Computed values

orthorhombic ordered Sn0.5Ge0.5S0.5Se0.5 (Pmc2_1), +1.5% [001] uniaxial strain, lateral dimensions fixed | DFT-LDA | energy relative to the unstrained cell: 1.226 meV/atom | uniaxial stress, positive in tension: 1.137 GPa
tetragonal ordered Cd0.5Hg0.5Se (P-4m2), biaxially strained by -1% in the (001) plane | PET-OMAD-S (machine-learned potential) | energy relative to the unstrained cell: 0.704 meV/atom | mean in-plane stress, positive in tension: -0.393 GPa
orthorhombic ordered Sn0.25Si0.25Ge0.5 (Pmm2), under biaxial strain of -3% in the (010) plane, other dimensions fixed | DFT (PBEsol) | energy relative to the unstrained cell: 24.37 meV/atom | mean in-plane stress, positive in tension: -5.397 GPa
zincblende GaP (F-43m), under biaxial strain of -3% in the (001) plane, other dimensions fixed | DFT (PBE) | energy relative to the unstrained cell: 23.16 meV/atom | mean in-plane stress, positive in tension: -6.143 GPa
rhombohedral Y2Sc3N5 (R-3m), biaxially strained by -3% in the (0001) plane | DFT (PBE) | energy relative to the unstrained cell: 31.64 meV/atom | mean in-plane stress, positive in tension: -13.63 GPa
monoclinic PbPdCo2O4 (P2/m), under uniaxial strain of -0.75% in the [010] direction | PET-OMat-S (machine-learned potential) | energy relative to the unstrained cell: 0.525 meV/atom | uniaxial stress, positive in tension: -1.847 GPa
orthorhombic Ag5CuSn2 (Pmm2), biaxially strained by -2% in the (100) plane | DFT (PBE) (remark: doubtful) | energy relative to the unstrained cell: 4.632 meV/atom
trigonal ordered Mg0.25Cd0.5Zn0.25O (P3m1), under biaxial strain of -1.5% in the (11-20) plane, other dimensions fixed | MACE-MPA-0 (machine-learned potential) | energy relative to the unstrained cell: 4.882 meV/atom | mean in-plane stress, positive in tension: -3.679 GPa
orthorhombic HfSnO4 (Cmmm), under uniaxial strain of +1% in the [001] direction | DFT (PBE) | energy relative to the unstrained cell: 1.217 meV/atom | uniaxial stress, positive in tension: 3.197 GPa
10H-ZnS (P6_3mc), biaxially strained by +0.5% in the (0001) plane | Stillinger-Weber (force field) | energy relative to the unstrained cell: 0.305 meV/atom | mean in-plane stress, positive in tension: 0.483 GPa
monoclinic CuAlCl4 (P2/m), under uniaxial strain of +1.2% in the [100] direction | PET-OMat-S+D3(BJ) (machine-learned potential) | energy relative to the unstrained cell: 0.240 meV/atom | uniaxial stress, positive in tension: 0.291 GPa
monoclinic ordered PtPdGe0.5Si1.5 (Pm), under biaxial strain of -2.4% in the (001) plane, other dimensions fixed | PET-MAD-S 1.6 (machine-learned potential) | energy relative to the unstrained cell: 20.12 meV/atom | mean in-plane stress, positive in tension: -9.301 GPa
monoclinic CuMnO2, under uniaxial strain of +0.75% in the [010] direction | SevenNet-l3i5 (machine-learned potential) | energy relative to the unstrained cell: 0.315 meV/atom | uniaxial stress, positive in tension: 1.103 GPa
monoclinic TiSnS2Se2 (Cm), under uniaxial strain of -3.6% in the [100] direction | DFT (PBE) | energy relative to the unstrained cell: 4.893 meV/atom | uniaxial stress, positive in tension: -1.705 GPa
tetragonal LaTaO4 (I-4m2), under uniaxial strain of +1% in the [110] direction | DFT (PBEsol) | energy relative to the unstrained cell: 0.463 meV/atom | uniaxial stress, positive in tension: 0.982 GPa
monoclinic ordered W0.75Mo0.25O3 (Cm), under uniaxial strain of +1.2% in the [100] direction | DFT (PBEsol) | energy relative to the unstrained cell: 0.943 meV/atom | uniaxial stress, positive in tension: 1.823 GPa
tetragonal ordered CdTe0.5Se0.5 (P-4m2), biaxially strained by -4.5% in the (001) plane | PW91 | energy relative to the unstrained cell: 18.34 meV/atom | mean in-plane stress, positive in tension: -2.049 GPa
Al2AsP (P-4m2), +3% uniaxial strain along [001] | DFT-LDA | energy relative to the unstrained cell: 4.882 meV/atom | uniaxial stress, positive in tension: 2.576 GPa
tetragonal BaBiO2Br (I4mm), under uniaxial strain of -2% in the [110] direction | PET-OMAD-S (machine-learned potential) | energy relative to the unstrained cell: 2.763 meV/atom | uniaxial stress, positive in tension: -2.059 GPa
monoclinic Mo5CrN6 (C2/m), biaxially strained by -1% in the (001) plane | SevenNet-0 (machine-learned potential) | energy relative to the unstrained cell: 3.438 meV/atom | mean in-plane stress, positive in tension: -5.674 GPa
TiGeO4 (Cmmm), +2% biaxial strain in the (100) plane, other dimensions held | PW91 | energy relative to the unstrained cell: 13.43 meV/atom | mean in-plane stress, positive in tension: 10.58 GPa
monoclinic YSc2In3N6 (Cm), biaxially strained by +2.4% in the (001) plane | DFT (PBE) | energy relative to the unstrained cell: 10.90 meV/atom | mean in-plane stress, positive in tension: 5.292 GPa
TiO2-II (Pbcn), +2.4% biaxial strain in the (010) plane | GFN1-xTB (tight binding) | energy relative to the unstrained cell: 8.921 meV/atom | mean in-plane stress, positive in tension: 6.301 GPa
SnSiO4 (P2), +0.8% biaxial strain in the (100) plane | PBE+D3(BJ) | energy relative to the unstrained cell: 0.330 meV/atom | mean in-plane stress, positive in tension: 0.490 GPa
In5GaSe6, ultrathin sheet, under an in-plane biaxial strain of +1% | PET-OMat-S+D3(BJ) (machine-learned potential) | energy relative to the unstrained cell: 1.452 meV/atom | mean in-plane stress, positive in tension: 0.661 N/m
trigonal TiMoN2 (P3m1), under biaxial strain of -4.5% in the (10-10) plane, other dimensions fixed | PET-MAD-S 1.6 (machine-learned potential) | energy relative to the unstrained cell: 98.13 meV/atom | mean in-plane stress, positive in tension: -38.96 GPa
monoclinic Ba2LaNbO6 (C2/m), under uniaxial strain of +1.5% in the [001] direction | vdW-DF-cx | energy relative to the unstrained cell: 1.801 meV/atom | uniaxial stress, positive in tension: 2.428 GPa
SnMoS4 (P-6m2), +2% biaxial strain in the (0001) plane, other dimensions held | PBE+D3(BJ) | energy relative to the unstrained cell: 10.73 meV/atom | mean in-plane stress, positive in tension: 4.361 GPa
monoclinic SnGeSi4O12 (C2), biaxially strained by -1% in the (001) plane | PET-OMat-S (machine-learned potential) | energy relative to the unstrained cell: 0.852 meV/atom | mean in-plane stress, positive in tension: -0.946 GPa
orthorhombic Ni2InSb (Pmn2_1), [001], [010] shear strain component = +3.6% | SevenNet-0 (machine-learned potential) | energy relative to the unstrained cell: 1.470 meV/atom | shear stress: 0.809 GPa
antiferrodistortive SrTiO3, biaxially strained by -1.5% in the (001) plane | rigid-ion Morse (force field) (remark: doubtful) | energy relative to the unstrained cell: 4.530 meV/atom | mean in-plane stress, positive in tension: -4.121 GPa
monoclinic IrPtSi2 (P2_1/m), biaxially strained by -0.75% in the (100) plane | PET-MAD-S 1.6 (machine-learned potential) | energy relative to the unstrained cell: 1.781 meV/atom | mean in-plane stress, positive in tension: -2.569 GPa